{"compound": "La3LuO6", "space_group": "P3m1", "system": "at 5 GPa", "method": "HSE06", "mean atomic volume [Å³/atom]": 14.9}
{"compound": "IrCuGaAl", "space_group": "#67", "method": "r2SCAN", "mean atomic volume [Å³/atom]": 13.4}
{"compound": "RbF2", "space_group": "#139", "system": "+3% strain applied along the [100] axis", "method": "r2SCAN", "mean atomic volume [Å³/atom]": 18.9}
{"compound": "CaNi4AsP2", "space_group": "#123", "method": "PET-OMat-S (machine-learned potential)", "mean atomic volume [Å³/atom]": 14.0}